DFT results

HSE06-D3(BJ)//r2SCAN+rVV10 with a ωB97M-V cluster correction gives the etch step (*O)3SiF + CHF3(g) → (*O)2SiF2 + *OCHF2 (CHF3 breaking the Si-O back bond) on α-cristobalite SiO2(101) with 4.9 F per nm² (1.63 nm² cell) (remark: not checked against measurements) an E_ads of the reactant (negative if bound) of -0.20 eV and a reaction energy from separated reactants to product of 0.56 eV.